Computed values

crystal, space group, theory, result
Zn5MgS2Se4, "Cm, No. 8", MACE-MPA-0+D3(BJ) (machine-learned potential), E_form -0.84 eV per atom
Sr2AuCuAs2, P-6m2, DFT-HSE06, Hill shear modulus 38.54 GPa; Young's modulus (Voigt–Reuss–Hill average) 95.15 GPa; elastic modulus C11 141.3 GPa; elastic modulus C12 50.78 GPa; elastic modulus C13 24.94 GPa; elastic modulus C33 82.03 GPa
AlAuSe2, "I-42d, No. 122", DFT-HSE06, calculated direct band gap 1.160 eV
CdGa2PbAs4, I-42m, DFT-r2SCAN, theoretical density 6.020 g/cm^3; ⟨d_NN⟩ 2.531 angstrom; lattice parameter a 5.903 angstrom; c-axis lattice parameter 12.01 angstrom; average of the 4 shortest interatomic distances from the Pb site 2.702 angstrom